trigonal VSn2In3Ca3O14 (P321, No. 150) by PBEsol => formation energy -2.1 eV per atom
hexagonal Cu5Si (P-62m, No. 189) by HSE12s => theoretical band gap 0.0 eV
PNO2F6 (C2/m) by rev-vdW-DF2 (remark: doubtful) => hole mass (harmonic mean over directions) 9.164 m_e
hexagonal BeNaAs (P63/mmc, No. 194), -2% equibiaxial strain in (10-10) by r2SCAN => static dielectric constant 11
tetragonal TiP (I41md, No. 109) by PBEsol => magnetic moment 0.2 μB per atom
tetragonal TaFePb2O6 (P4/mmm, No. 123), -3.6% equibiaxial strain in (110) by OFR2 (remark: not the ground state) => magnetic moment 0.4 μB per atom
monoclinic Ni2Ir4W5Mo (Cm, No. 8) by HSE06 => theoretical band gap 0.0 eV
monoclinic C14H24Sn2 (C2/m, No. 12) by HSE06+D3 (remark: doubtful) => electron effective mass 2.36 electron masses
orthorhombic Al2MnGe (Cmcm, No. 63), (001)-layered antiferromagnetic order by r2SCAN => density of states within about 0.4 eV of the Fermi level 0.255 states/eV per atom, largest spin moment on one atom 1.670 μB, energy relative to the ferromagnetic start -68.22 meV per Mn atom
MgTaCo2 (Fm-3m), on the lattice of MgZrCo2 by PBEsol => elastic Debye temperature 383.1 K
rhombohedral Ag3LiNa2C6 (R32, No. 155) by PBEsol (remark: doubtful: two programs disagree under PBEsol) => median energy of the optical transitions 5.145 eV
Cs2Li4ReO6 (P-3m1), on the lattice of Cs2Li4UO6 by r2SCAN => magnetic moment 0.1 μB per atom
tetragonal Ga2Co4WMg (P4/mmm, No. 123) by r2SCAN => density 9.736 g/cm³, mean distance to the nearest neighbour 2.508 Å, lattice constant a 4.145 Å, lattice constant c 5.790 Å, mean distance from the W site to its 8 nearest neighbours 2.487 Å
orthorhombic ordered Hf0.125Zr0.875 (Immm, No. 71), +2.4% biaxial (100) strain at constant perpendicular cell length by SCAN+rVV10 => density of states within about 0.2 eV of the Fermi level 1.046 states/eV per atom
hexagonal NbS (P-6m2, No. 187), under uniaxial strain of +0.75% in the [1-100] direction by HISS => density of states within about 0.2 eV of the Fermi level 0.505 states/eV per atom, mean Fermi velocity 7.172 10⁵ m/s, energy relative to the unstrained cell 0.672 meV/atom, uniaxial stress, positive in tension 1.871 GPa
triclinic C7H8P2O2 (P-1, No. 2) by rVV10 => volume 11 Å³ per atom
hexagonal CuAu3 (P63/mmc, No. 194) by WC => density of states within about 0.2 eV of the Fermi level 0.301 states/eV per atom, energy relative to the Pm-3m structure 7.37 meV/atom
trigonal SnCsSbBr6 (P312, No. 149) by r2SCAN => formation energy -1.2 eV per atom
AgCrP2S6 (P2/c) by r²SCAN+rVV10 (remark: not the ground state) => shortest distance from Cr to its first shell of neighbours 2.417 Å, longest distance from Cr to its first shell of neighbours 2.442 Å
tetragonal Ni2CoTi (P4/mmm, No. 123) by mBEEF => formation energy -0.4 eV per atom
tetragonal Ni5Pt3 (I-4m2, No. 119) by BEEF-vdW => density of states within about 0.2 eV of the Fermi level 1.502 states/eV per atom, spin polarisation near the Fermi level -72.07 %, largest spin moment on one atom 0.800 μB
hexagonal Pd2ZrSb (P63/mmc, No. 194), with the lattice vectors of ZrNi2Sb by AM05 => theoretical band gap 0.0 eV
tetragonal AlCuTe2 (P42/m, No. 84) by PBEsol => volume 30 Å³ per atom
tetragonal Cu4KS3 (P4/mmm, No. 123), -2% equibiaxial strain in (001) by HSE03 => density of states within about 0.2 eV of the Fermi level 0.366 states/eV per atom